DFT results

Within LAK on r2SCAN geometries, a Zn atom (bonded to 4 O; 3.59 Å from the defect) at an O vacancy (charge +2; the missing O was bonded to 3 Ga; nearest metals Ga at 2.3 Å, Ga at 2.3 Å, Ga at 2.6 Å, Ga at 2.8 Å and Ga at 3.5 Å) in gallium zinc oxide (amorphous, 5 Ga per 1 Zn) (remark: such values missed their lab check; a learned potential made the glass; the sign means little, as η is near 1) is found to have a zinc-67 quadrupolar coupling C_Q of 37.0 MHz.
A Zn atom (bonded to 4 O; 3.81 Å from the defect) at an O vacancy holding two H (charge 0; as two H on metals; the missing O was bonded to 1 Ga and 2 Zn; nearest metals Zn at 1.8 Å, Zn at 1.9 Å, Ga at 2.4 Å, Zn at 3.3 Å and Ga at 3.3 Å) in amorphous In-Ga-Zn oxide (In:Ga:Zn = 1:1:4) was studied in HSE06 on r2SCAN geometries (remark: such values missed their lab check; a learned potential made the glass), where its zinc-67 quadrupolar coupling C_Q equals 15.2 MHz.
A Zn atom (bonded to 4 O at 1.93 to 2.05 Å) in indium zinc oxide (amorphous, 1 In per 1 Zn) (pristine, quenched model 1) was studied in HSE06 on r2SCAN geometries (remark: such values missed their lab check; a learned potential made the glass), where its zinc-67 quadrupolar coupling C_Q equals 23.0 MHz.
A Zn atom (bonded to 4 O; to 5 O without the defect; 2.82 Å from the defect) at interstitial H (charge -1; as a hydroxyl; nearest metals Ga at 2.5 Å, Zn at 2.6 Å, Zn at 2.7 Å, In at 2.7 Å and Zn at 2.8 Å) in amorphous InGaZnO4 cooled from the melt at 270 K/ps was studied in LAK on r2SCAN geometries (remark: such values missed their lab check; a learned potential made the glass; it may ionize in a larger cell; metals trap two of the electrons, and in HSE06 such forms are almost never as stable as charge +1; includes a lasting rearrangement of the glass), where its zinc-67 quadrupolar coupling C_Q equals -24.3 MHz.
A Zn atom (with a share of the trapped electrons; neighbours O at 1.98, 1.99 and 2.04 Å; nearest metal Ga at 2.42 Å; 2.37 Å from the defect) at interstitial H (charge -1; as a hydroxyl; nearest metals Zn at 2.4 Å, Zn at 2.4 Å, Zn at 2.5 Å, In at 2.8 Å and In at 2.9 Å) in amorphous In-Ga-Zn-O (In:Ga:Zn = 3:1:2) was studied in HSE06 on r2SCAN geometries (remark: such values missed their lab check; a learned potential made the glass; metals trap two of the electrons, and in HSE06 such forms are almost never as stable as charge +1; the sign means little, as η is near 1), where its zinc-67 quadrupolar coupling C_Q equals -12.8 MHz and its electric-field-gradient (EFG) asymmetry η equals 0.84.
A Zn atom (bonded to 4 O at 1.87 to 2.35 Å) in amorphous In-Ga-Zn-O (In:Ga:Zn = 2:2:1) (pristine, quenched model 2) was studied in HSE06 on r2SCAN geometries (remark: such values missed their lab check; a learned potential made the glass; the sign means little, as η is near 1), where its zinc-67 quadrupolar coupling C_Q equals 34.3 MHz.
Within LAK on r2SCAN geometries, a Zn atom (bonded to 4 O; to 5 O without the defect; 2.00 Å from the defect) at an O vacancy (charge +2; the missing O was bonded to 2 In and 2 Zn; nearest metals Zn at 2.0 Å, Zn at 2.4 Å, In at 2.4 Å, In at 2.7 Å and Zn at 3.0 Å) in amorphous In-Ga-Zn-O (In:Ga:Zn = 5:1:6) (remark: such values missed their lab check; a learned potential made the glass; the sign means little, as η is near 1) is found to have a zinc-67 quadrupolar coupling C_Q of 25.9 MHz.
A Zn atom (bonded to 3 O; to 4 O without the defect; 2.49 Å from the defect) at an O vacancy holding two H (charge +2; as one H on metal and a hydroxyl; the missing O was bonded to 1 In, 1 Ga and 1 Zn; nearest metals Ga at 2.1 Å, Zn at 2.5 Å, In at 2.7 Å, Zn at 3.3 Å and Ga at 3.5 Å) in amorphous In-Ga-Zn oxide (In:Ga:Zn = 1:3:6) was studied in LAK on r2SCAN geometries (remark: such values missed their lab check; a learned potential made the glass), where its zinc-67 quadrupolar coupling C_Q equals 48.3 MHz.
A Zn atom (bonded to 5 O at 1.94 to 2.42 Å) in amorphous In-Ga-Zn-O (In:Ga:Zn = 4:2:3) (pristine, quenched model 2) was studied in r2SCAN meta-GGA (remark: such values missed their lab check; a learned potential made the glass; the sign means little, as η is near 1), where its zinc-67 quadrupolar coupling C_Q equals -16.7 MHz and its electric-field-gradient (EFG) asymmetry η equals 0.97.
A Zn atom (bonded to 4 O; to 5 O without the defect; 3.23 Å from the defect) at an O vacancy holding one H (charge -1; as H on metal; the missing O was bonded to 3 Ga; nearest metals Ga at 1.8 Å, Ga at 2.0 Å, Ga at 2.3 Å, In at 2.8 Å and Ga at 2.9 Å) in amorphous In-Ga-Zn oxide (In:Ga:Zn = 1:4:1) was studied in LAK on r2SCAN geometries (remark: such values missed their lab check; a learned potential made the glass; metals trap two of the electrons, and in HSE06 such forms are almost never as stable as charge +1; includes a lasting rearrangement of the glass), where its zinc-67 quadrupolar coupling C_Q equals 18.3 MHz.
A Zn atom (bonded to 3 O and 1 H; to 4 O without the defect; 1.71 Å from the defect) at an O vacancy holding two H (charge 0; as two H on metals; the missing O was bonded to 2 Ga and 1 Zn; nearest metals Ga at 1.7 Å, Zn at 2.0 Å, Ga at 2.0 Å, Ga at 3.1 Å and In at 3.4 Å) in amorphous In-Ga-Zn-O (In:Ga:Zn = 1:3:2) was studied in LAK on r2SCAN geometries (remark: such values missed their lab check; a learned potential made the glass), where its zinc-67 quadrupolar coupling C_Q equals 20.8 MHz.
A Zn atom (bonded to 4 O at 1.93 to 2.11 Å) in amorphous In-Ga-Zn-O (In:Ga:Zn = 4:1:1) (pristine, quenched model 4) was studied in HSE06 on r2SCAN geometries (remark: such values missed their lab check; a learned potential made the glass), where its zinc-67 quadrupolar coupling C_Q equals -21.0 MHz.